First-principles data

CrCsTe₂ (R3̄m, No. 166) was studied in DFT (r2SCAN) (remark: or more), where its hole effective mass in the heaviest direction equals 50 m₀.
GaFe₂AgTe₄ (I4̄2m, No. 121) was studied in r²SCAN+rVV10, where its hole effective mass in the heaviest direction equals 5.60 m₀, its VB1–VB2 splitting at the VBM equals 0.12 eV, its smallest vertical gap to the next band up among states near the conduction band edge equals 0.07 eV and its minimum VB1–VB2 splitting over states near the VBM equals 0.00 eV.